Calculated properties

[r²SCAN] VNi₂Al₅ (I4/mmm): wavelength (dip in reflectance) = 410 nm, reflectance (dip in reflectance) = 46 %
[r²SCAN] Zr5CuPb3 (P63/mcm): wavelength (dip in reflectance) = 690 nm, reflectance (dip in reflectance) = 45 %
[r2SCAN+rVV10] Ba₂Zn₂I (R3̄m): wavelength (dip in reflectance) = 440 nm, reflectance (dip in reflectance) = 19 %
[r²SCAN] Ba₂Zn₃Ga₄Al (P4̄m2): wavelength (dip in reflectance) = 720 nm, reflectance (dip in reflectance) = 51 %
[r²SCAN] BiZnF₆ (R3̄): wavelength (dip in reflectance) = 480 nm, reflectance (dip in reflectance) = 1 %
[r²SCAN] SrScIr₄ (F4̄3m): wavelength (dip in reflectance) = 520 nm, reflectance (dip in reflectance) = 68 %
[r²SCAN] TlSc3N2 (P63/mmc): wavelength (dip in reflectance) = 410 nm, reflectance (dip in reflectance) = 26 %
[r²SCAN] Y2Cu5Zn5 (Pmmm): wavelength (dip in reflectance) = 410 nm, reflectance (dip in reflectance) = 34 %
[r²SCAN] BaPdCu (P6̄m2): wavelength (dip in reflectance) = 400 nm, reflectance (dip in reflectance) = 41 %
[r²SCAN] LaY₂Ge₄ (Immm): wavelength (dip in reflectance) = 530 nm, reflectance (dip in reflectance) = 40 %
[r²SCAN] TiNiPdCu (I-4m2): wavelength (dip in reflectance) = 410 nm, reflectance (dip in reflectance) = 54 %
[r²SCAN] MgNi₂In (P6₃/mmc): wavelength (dip in reflectance) = 520 nm, reflectance (dip in reflectance) = 42 %